Calculated properties

rhombohedral YOF in No. 166, fluorine-site silicon by r²SCAN with HSE06 band edges (remark: the host's gap may be too narrow) -> charge-state transition level (0/-) referenced to the VBM 5.06 eV, charge-state transition level (0/-) under the CBM 1.58 eV